Simulation summary

- palladium monogermanide in I4̄m2, #119: PBEsol ρ 8.956 g/cm³, average nearest-neighbor distance 2.549 angstrom, length of lattice vector a 4.908 angstrom, c-axis lattice parameter 2.757 angstrom, ⟨dNN⟩ (Pd site, 6-fold coordination) 2.618 angstrom
- MoWGe₂Si₂ in Amm2, #38, +2% biaxial strain in the (001) plane: LDA calculated electronic band gap 0.00 eV
- In2Ga3PSb4 in R3m, -2% biaxial strain in the (10-10) plane: PBE average volume per atom 29.9 Å³/atom
- wurtzite GaN in P63mc, -1.2% biaxial strain in the (11-20) plane: GLLB-SC calculated minimum vertical band gap 3.024 eV [observed: unstrained GaN (wurtzite, P63mc): band gap 3.44 eV (300 K)]